Computed values

When substitutional Mn on the W site at the 1/2⟨111⟩ edge dislocation in W (Im-3m) (b = 1/2⟨111⟩, ξ ∥ ⟨112⟩, (110) glide plane, defect repeated periodically every 7.7 Å along the line) is calculated with r2SCAN on PBEsol geometries (remark: this method missed its lab check; relaxed with another moment than this method's), the dislocation binding energy Eb (Eb > 0 means attraction) is 1.00 eV.
When the thermal ALD cycle RuF5 → purge → Al(CH3)2Cl → purge → H2 → purge for RuAl on the Al-terminated (100) surface of RuAl (doses: 10 Pa for 2 s then 100 Pa for 10 s then 100 Pa for 10 s, with 5 s purges) is calculated with a mean-field microkinetic model on r2SCAN+rVV10//rev-vdW-DF2 (worse than guessing on published processes) (remark: this model missed its lab check; saturation is unsure, as dense layers rebuild the surface; no growth of RuAl, with solid AlF3 favoured; that may be false, as this functional puts deposition too far uphill; not yet steady), the net number of Al atoms deposited per unit area per cycle at 100 °C is 0.00 atoms/nm² and the net number of Ru atoms deposited per unit area per cycle at 100 °C is 0.00 atoms/nm².